Simulation summary

With HSE06, we obtain for Na9Sm6NbO16 [P2] a volume of 14.1 Å³ per atom.

With r²SCAN, we obtain for Ca3P3N7 [C2221] a total magnetic moment per atom of 0.00 μB/atom.